Calculated properties

compound  symmetry  case  method  remark  site-averaged absolute magnetic moment [μB]  maximum absolute atomic magnetic moment [μB]
Al$_{3}$Ni$_{5}$  #65  Ni randomly substituted for Al, 17% Al-site defects, equivalent to 6.2 in every 100 lattice sites, spins initialized ferromagnetically  LDA on PBEsol geometries  -  0.00  0.04
Co$_{2}$Si (dicobalt silicide)  #62  atomic site-swapping disorder, chemical long-range order 0.74 (1 ordered, 0 random), spin-polarized from a ferromagnetic start  GGA-PBEsol  any ferromagnetism of this host is weak, and may not be real  0.39  1.79